formula; case; functional; remark; vacuum level relative to the Fermi level [eV]; work function change upon surface modification [eV]
ruthenium (0001) surface, bare before adsorption, with 1.3 × 10¹⁴ F atoms/cm² adsorbed; 0.76 nm² cell; rev-vdW-DF2//r2SCAN+rVV10; r2SCAN+rVV10 missed its lab check on level shifts; 5.41; 0.17